DFT (r2SCAN) run on Ba2HfZrO6 [P4/mmm], biaxially strained by -1.6% in the (001) plane finished: elastic strain energy = 9.522 meV/atom, average in-plane stress (tensile positive) = -6.616 GPa